When molybdenum aluminum germanide (Mo4Al3Ge5) (P1, #1) is calculated with revTPSS, the total magnetic moment per atom is 0.00 μ_B/atom.

We ran r2SCAN+rVV10 on Ag2Nb3S5F (P63cm, #185) and found that its total magnetic moment per atom is 0.00 μ_B/atom.

When ytterbium zirconium antimonide (YbZrSb) (P4/nmm, #129) is calculated with r²SCAN, the total magnetic moment per atom is 0.00 μ_B/atom.

We ran HSE06+D3 on Bi2Se2S (Pnma, #62) and found that its total magnetic moment per atom is 0.00 μ_B/atom.

We ran r²SCAN on GdTaON2 (Pna21) and found that its total magnetic moment per atom is 0.00 μ_B/atom.

We ran r²SCAN on Ca3NdO4 (Pm-3m) (remark: 4f moments left out) and found that its total magnetic moment per atom is 0.00 μ_B/atom.

We ran r²SCAN on LiBeSb (P63mc) and found that its total magnetic moment per atom is 0.00 μ_B/atom.

We ran PBE0 on Cs2SrCdBiAs (Pmc21) and found that its total magnetic moment per atom is 0.00 μ_B/atom.

When intermetallic FeCo2 (P-3m1, #164) is calculated with r²SCAN, the total magnetic moment per atom is 2.12 μ_B/atom.

We ran r2SCAN+rVV10 on BaMgSi (P4/nmm) and found that its total magnetic moment per atom is 0.00 μ_B/atom.

We ran r²SCAN on ordered TaGe0.5Si0.5As (P-4m2, #115) and found that its total magnetic moment per atom is 0.00 μ_B/atom.

When ThOs4As9P3 (R3, #146) is calculated with r²SCAN, the total magnetic moment per atom is 0.00 μ_B/atom.

When intermetallic BaMg3Zn2 (P6/mmm, #191) is calculated with r²SCAN, the total magnetic moment per atom is 0.00 μ_B/atom.

We ran HSE06+D3 on β-Ga2O3 (C2/m) and found that its total magnetic moment per atom is 0.00 μ_B/atom.

We ran r²SCAN on ordered Ba0.5Ca0.5Al4 (P4/mmm, #123) and found that its total magnetic moment per atom is 0.00 μ_B/atom.

When YCu3O3 (Im-3) is calculated with r2SCAN+U, the total magnetic moment per atom is 0.00 μ_B/atom.